Computed values

crystal  space group  functional  result  experiment
Ca$_2$IrGaC$_6$  Pmmm  r²SCAN  mass density 4.98 g/cm^3; signed distance to the hull of all other phases (positive above) 26 meV/atom; cohesion energy 6.25 eV/atom; density of states at the Fermi level 0.31 per eV per atom  -
CaZnSi$_3$O$_8$  P$\bar{1}$  r²SCAN  mass density 3.13 g/cm^3; signed distance to the hull of all other phases (positive above) 4 meV/atom; cohesion energy 6.01 eV/atom  -
K3Na2AlO4  P42/nnm  PBE  mass density 2.28 g/cm^3; signed distance to the hull of all other phases (positive above) 118 meV/atom; cohesion energy 3.68 eV/atom  -
Hf$_8$Ni$_9$Sn$_8$  F$\bar{4}$3m  r²SCAN  mass density 10.64 g/cm^3; signed distance to the hull of all other phases (positive above) 35 meV/atom; cohesion energy 5.38 eV/atom; density of states at the Fermi level 0.15 per eV per atom  -
Pd$_7$InPo$_2$  P4mm  r²SCAN  mass density 11.65 g/cm^3; signed distance to the hull of all other phases (positive above) 24 meV/atom; cohesion energy 3.85 eV/atom; density of states at the Fermi level 0.53 per eV per atom  -
yellow TlI  -  r²SCAN+rVV10  mass density 7.20 g/cm^3; signed distance to the hull of all other phases (positive above) -172 meV/atom; cohesion energy 2.63 eV/atom  density = 7.09 g/cm³ (yellow), cohesive energy = 425 kJ/mol (heats of formation)
NbRh$_2$  Pnma  PBE  mass density 10.82 g/cm^3; signed distance to the hull of all other phases (positive above) 8 meV/atom; cohesion energy 6.64 eV/atom; density of states at the Fermi level 0.75 per eV per atom  -
LiMgH$_3$  R3c  r²SCAN  mass density 1.22 g/cm^3; signed distance to the hull of all other phases (positive above) 9 meV/atom; cohesion energy 2.40 eV/atom  -
baddeleyite-type ScOF  -  r²SCAN  mass density 3.87 g/cm^3; signed distance to the hull of all other phases (positive above) -28 meV/atom; cohesion energy 6.66 eV/atom  -
KInO2  R-3m  r²SCAN  mass density 5.33 g/cm^3; signed distance to the hull of all other phases (positive above) -118 meV/atom; cohesion energy 4.04 eV/atom  -
Ca$_3$GaN$_3$  P6$_3$/m  r²SCAN  mass density 3.44 g/cm^3; signed distance to the hull of all other phases (positive above) -8 meV/atom; cohesion energy 4.31 eV/atom  -
CrO3  Ama2  r²SCAN+U  mass density 2.82 g/cm^3; signed distance to the hull of all other phases (positive above) 70 meV/atom  density = 2.82 g/cm³ (single crystal, X-ray density, X-ray diffraction)